formula	symmetry	case	functional	result
ZnTe	F-43m	coherent twin boundary on (111), a rotation twin, under 3% compressive strain along the plane's normal, counting the work against that constant stress	HSE06 on r2SCAN geometries	step in an electron's potential energy across the fault (going towards the cation face) -0.011 eV
polar orthorhombic (Pca21) ZrO2 with La on 6.25% of the cation sites and H on 3.12% of the anion sites	-	stress-free, one quasi-random Zr30La2O62H2 cell	r2SCAN+rVV10	mean Born effective charge of La 4.19 e; mean Born effective charge of Zr 5.35 e; mean Born effective charge of O -2.69 e; mean Born effective charge of H -0.96 e